Q: What does DFT-r2SCAN give for TaIrCuGa (F4̄3m)?
A: The electron effective mass is 1.50 m_0.

Task: estimate the DFT-r2SCAN result for Cs₃Cu₅O₄ (P2₁/c).
Answer: electron effective mass 1.40 m_0

Task: estimate the DFT-r2SCAN result for CuO (I4/m).
Answer: electron effective mass 1.20 m_0

Task: estimate the DFT-r2SCAN result for Li2CeYSe4 (P2/m).
Answer: electron effective mass 0.65 m_0

Task: estimate the r2SCAN+rVV10 result for C₁₅H₁₁AgCl₃N₅O₃ (P1̄).
Answer: electron effective mass 4.70 m_0

Task: estimate the r2SCAN+rVV10 result for BaAg₂GeSe₂S₂ (C2).
Answer: electron effective mass 0.36 m_0

Task: estimate the r2SCAN+rVV10 result for Fr₂CuMnS₄ (Fddd).
Answer: electron effective mass 1.10 m_0

Q: What does DFT-r2SCAN give for GaSbO4 (I41md)?
A: The electron effective mass is 0.26 m_0.